Computed values

Task: estimate the SOGGA result for a (10-10) slab of palladium trifluoride (PdF3) (P321, No. 150) (15.6 Å film).
Answer: WF 7.81 eV

Task: estimate the r²SCAN result for a (10-11)-oriented film of iron aluminum germanide Fe3AlGe (about 8 Å thick (on the ordered crystal's own axes), with Zn for the outermost Al) (remark: doubtful).
Answer: WF 4.30 eV

Task: estimate the PBEsol result for a (10-10)-oriented film of CaHgSn intermetallic (about 8 Å thick).
Answer: WF 4.16 eV

Task: estimate the PBEsol result for the (10-10) surface of Zr3Ir2RhGa3 (P-62m) (12.4 Å film).
Answer: WF 4.18 eV

Q: What does PBEsol give for a (10-11) slab of Zr6Fe7 intermetallic (R-3m, No. 166) (8.5 Å film)?
A: The WF is 3.58 eV.

Task: estimate the PBEsol+SOC result for the (101) surface of Ba3Ni2O6 (I4/mmm) (3.8 Å film).
Answer: WF 3.80 eV

Task: estimate the r²SCAN result for the (001) surface of Sr2Au (Pnnm) (6.7 Å film).
Answer: WF 2.71 eV

Q: What does EV93 give for a (0 0 1) slab of palladium nickel boride PdNi2B (Cmcm, No. 63) (13.3 Å film)?
A: The WF is 3.61 eV.

Q: What does r²SCAN give for the (110) surface of Rb2LaOsO6 (Fm-3m) (9.0 Å film)?
A: The WF is 3.73 eV.

Q: What does MS-PBEl give for a (1 0 0) slab of thorium palladium germanide ThPd2Ge2 (I4/mmm, No. 139) (8.5 Å film)?
A: The WF is 4.07 eV.

Task: estimate the r²SCAN result for a (1 0 0) slab of magnesium lanthanum iridium germanide MgLaIrGe2 (I-4m2, No. 119) (12.5 Å film).
Answer: WF 3.62 eV

Q: What does HSE12s give for a (10-10) slab of hafnium silver antimonide Hf6AgSb2 (P-62m, No. 189) (13.3 Å film)?
A: The WF is 4.01 eV.

Q: What does r2SCAN+SOC give for a (1 0 0) slab of YPtAg2 intermetallic (I4/mmm, No. 139) (4.0 Å film)?
A: The WF is 3.33 eV.

Task: estimate the r²SCAN result for a (1 1 0) slab of Ti2CoPd intermetallic (P4/mmm, No. 123) (7.9 Å film) (remark: doubtful).
Answer: WF 4.06 eV

Task: estimate the PBEsol result for the (110) surface of Ta5Mo4 (I4/mmm) (20.4 Å film).
Answer: WF 4.75 eV

Q: What does PBEsol give for a (1 0 1) slab of YHf4Co5 intermetallic (P4/mmm, No. 123) (9.2 Å film)?
A: The WF is 3.90 eV.

Q: What does SG4 give for a (1 0 1) slab of TaV2Mn3 intermetallic (P4/mmm, No. 123) (8.3 Å film)?
A: The WF is 3.94 eV.

Task: estimate the PBEsol result for the (010) surface of Sr3PdCu (P21/m) (8.3 Å film).
Answer: WF 2.69 eV

Q: What does r2SCAN+SOC give for a (1 1 0) slab of MgScRhPt intermetallic (F-43m, No. 216) (4.5 Å film)?
A: The WF is 4.02 eV.

Task: estimate the PBEsol result for a (100)-oriented film of CaPd2Sn intermetallic (about 8 Å thick (on the ordered crystal's own axes), with Al for the outermost Sn).
Answer: WF 2.93 eV

Task: estimate the r²SCAN result for the (110) surface of Ba4MgIn (P4/mmm) (9.0 Å film).
Answer: WF 2.56 eV

Task: estimate the PBEsol result for the (010) surface of FeCo3Pd3 (Imm2) (5.3 Å film).
Answer: WF 4.75 eV

Task: estimate the r2SCAN+rVV10 result for a (1 1 0) slab of PtAl3 intermetallic (Pnma, No. 62) (7.6 Å film).
Answer: WF 4.30 eV

Task: estimate the mTASK result for a (1 1 0) slab of AgIn4 intermetallic (I4/m, No. 87) (4.9 Å film).
Answer: WF 4.11 eV